DFT results

With HSE06, we obtain for a (11-20) slab of ordered Si0.5Ge0.25Sn0.25 in R3m, #160 (4.1 Å slab, dangling bonds saturated with H) a CBM depth below vacuum of 2.64 eV. Calculations on a (110) slab of zinc-blende Sn0.5Ge0.5 (6.6 Å slab, dangling bonds saturated with H) with PBEsol yield an ionization potential (IP) of 4.65 eV. Calculations on Te substituting for As (site 6 of 6) in In3Ga2AlAs6 in P3m1 (1 in 18) with PBEsol yield a lattice parameter a of 4.199 Å, a c-axis lattice parameter of 20.48 Å, a mean distance between the dopant and its 4 nearest neighbours of 2.789 Å and a change in cell volume per atom of 2.124 %. Calculations on a (11-20) slab of In2AlP2As in P3m1, #156 (slab thickness = 8.3 Å) with LDA yield an ionization potential (IP) of 5.44 eV. With PBE+rVV10L, we obtain for a (100) slab of alpha-WP2 (slab thickness = 14.8 Å) a density of states N(E) averaged over approximately E_F ± 0.2 eV of 0.420 states/eV per atom. Calculations on TaVN in P4/nmm, #129 with PBE yield a cell volume per atom of 11.7 Å³/atom. With PBEsol, we obtain for As substituting for Ge (site 3 of 3) in Ge3Si5 in R3m (1 in 12) a lattice parameter a of 3.913 Å, a c-axis lattice parameter of 38.07 Å, a mean distance between the dopant and its 4 nearest neighbours of 2.440 Å and a change in cell volume per atom of -0.314 %. Calculations on a (001) slab of Ti2NbN3 in I4/mmm, #139 (slab thickness = 19.2 Å) with r2SCAN (remark: doubtful: it includes the strain energy of another functional's geometry) yield a γ_surf of 1.49 J m-2. With PBE, we obtain for a (11-20) slab of InGaPAs in R3m, #160 (slab thickness = 6.2 Å) a CBM depth below vacuum of 4.57 eV. With r2SCAN, we obtain for a (100) slab of BaCdPF in P4/nmm, #129 (slab thickness = 13.1 Å) a nearest-neighbor distance averaged over all atoms of 2.600 Å, a distance between the top and bottom atomic planes of the slab of 10.90 Å and a shortest nearest-neighbor distance of 2.497 Å. With r2SCAN, we obtain for Mg3Al2N4 in C2/c, #15 a lattice parameter a of 9.855 Å, a cell length b of 7.221 Å, a c-axis lattice parameter of 5.431 Å, a density of 3.143 g/cm³, a nearest-neighbor distance averaged over all atoms of 1.970 Å and a conventional unit cell angle β of 90.18 deg. Experimentally, Mg3Al2N4 (hexagonal) has a density of 3.05 g/cm³. With RPBE, we obtain for BaPbZrNbO6 in I4/mmm a density of states N(E) averaged over approximately E_F ± 0.4 eV of 0.259 states/eV per atom. Calculations on TaW3Si8 in Pmmm, #47 with LDA yield a density of states N(E) averaged over approximately E_F ± 0.4 eV of 0.217 states/eV per atom. Calculations on YInN2 in I41/amd, #141 with PBE yield a lattice parameter a of 4.886 Å, a c-axis lattice parameter of 9.351 Å, a density of 6.894 g/cm³, a nearest-neighbor distance averaged over all atoms of 2.323 Å and a shortest nearest-neighbor distance of 2.308 Å. Calculations on Sr3CaPb2Ti2O12 in P-4 with PBEsol yield a highest zone-center phonon frequency of the computed cell of 735.9 cm⁻¹. Calculations on a (10-10) slab of anti-NiAs-type RhB (slab thickness = 8.7 Å) with PET-OMat-S (machine-learned potential) yield a γ_surf of 2.23 J m-2.